DFT results

TiTaB4 [#47], 1/1 superlattice; PET-MAD-S 1.6 (machine-learned potential); B_0: 213 GPa
NiPtZnTa [#119]; PBEsol; B_0: 224 GPa